First-principles data

Q: What does MACE-MPA-0 (machine-learned potential) give for rhombohedral ZrVCN (R-3m)?
A: The shear modulus (Hill average) is 91.24 GPa, the Young's modulus (Hill average) is 243.9 GPa, the elastic constant C11 is 404.9 GPa, the elastic constant C12 is 165.9 GPa, the elastic constant C13 is 174.8 GPa and the elastic constant C33 is 397.9 GPa.

Task: estimate the HSE06 result for the (100) facet of orthorhombic CoBaSi₂ (Pmmn) (film thickness 3.9 Å).
Answer: work function 2.27 eV

Task: estimate the DD-PBE0 result for tetragonal Tl₂MgSiTe₄ (I-42m).
Answer: calculated widest gap near the Fermi level 0.846 eV and calculated gap between filled and empty levels 0.846 eV

Q: What does r²SCAN give for W substituting for V in Ti3VC2P2 (P3m1) (1 in 4)?
A: The substitution energy is 0.60 eV.